Calculated properties

Compound	Case	Method	Remark	Rice-Wang change in the work of separation per solute atom (negative if embrittling) (solute at its most stable site on either fracture surface) [eV]	Change in the work of separation per area (solute at its most stable site on either fracture surface) [J/m²]	Free-surface segregation energy from an interstitial site in bulk TiSi2 (negative if bound) (solute at its most stable site on either fracture surface) [eV]
B interstitial in the (011) twin boundary of TiSi₂ with the C54 structure	A = 1.13 nm² per solute, unit cell set with c > b > a	r2SCAN	not checked against measurements; the fracture surfaces are metastable	-0.88	-0.12	-0.97